Compound & Symmetry & Case & Method & Result \\
\hline
rhombohedral zirconium niobium carbide Zr₃NbC₄ & R-3m & - & PBEsol+DMFT at 600 K with a fixed double counting, paramagnetic & DMFT spectral gap in the paramagnetic state 0.0 eV; m*/m_DFT from DMFT 1.03; γ per formula unit (DMFT) 5.4 mJ/(mol K²); maximum instantaneous local moment along a single axis (DMFT) 1.65 μB; largest long-lived local moment along one axis in paramagnetic DMFT 0.06 μB \\
WZ InP & - & - & the relaxation of a second structure type (r²SCAN+rVV10) & calculated Kohn–Sham gap of the NaCl-type polymorph relative to the original structure -1.13 eV; ΔV/V for the transformation to the NaCl-type structure -19.5 % \\
hexagonal titanium manganese silicide Ti₂Mn₃Si & P6₃/mmc & - & DFT-r2SCAN & E_f -0.38 eV atom⁻¹ \\
orthorhombic MgSiN₂ & Pna2₁ & carriers: electrons & HSE06 with spin-orbit coupling where it matters, over all directions & me* 0.37 m₀ \\